Compound  System  Theory  Remark  Result
rock-salt MgO supercell with 6 of its 16 Mg atoms replaced by Be  lowest-energy config. found, stress = 0, SG P1, pseudocubic a ≤ b ≤ c  DFT-LDA  the same calculation in PBEsol on the r2SCAN+rVV10 structure missed its lab check; the rock-salt cell is probably only metastable; the rock-salt cell is far from its ideal form  optical dielectric constant along the a axis 3.03; clamped-ion permittivity along the b axis 3.01; high-frequency dielectric constant along c 3.07
Ge(110) surface with all other sites capped by H  band of the Ge-H stretch of GeH bonded to three Ge (2 modes per cell) at the reacting site after the step SiH3CH3(g) → SiH2CH3* + H* (at two bonded surface atoms (bare Ge and bare Ge)), 1.4 nm² per periodic cell  r2SCAN+rVV10  the product may have lower forms  intensity-weighted mean harmonic frequency 2037 cm^-1; anharmonic frequency (Morse estimate) 1955 cm^-1; harmonic frequency with H replaced by D 1450 cm^-1
a-Al$_{2}$O$_{3}$ with a surface OH coverage of 7.2 per nm²  MoCl5 adsorbed on a full inhibitor layer of butyl(dimethylamino)dimethylsilane (bound by SiMe2(nBu)(NMe2) + H* → SiC6H15* + C2H7N; 2.7 per nm²), in-plane cell area 1.11 nm²  rev-vdW-DF2//r2SCAN+rVV10  not checked against measurements; one patch of a glass that a learned potential made; the slab has a lower form  energy change on adsorption of the intact molecule (negative if bound) -0.57 eV
gaseous AuMe3(PF3)  -  ωB97M-V//PBE0-D3(BJ)  -  multiplicity (2S + 1) of the ground state 1